Simulation summary

Re1 Tc3 (Pm-3m, no. 221) | a calculation of the electrons' pair interaction (RPA screening on LDA's bands, with Morel-Anderson retardation) | Coulomb repulsion μ* for phonons of 25 meV 0.12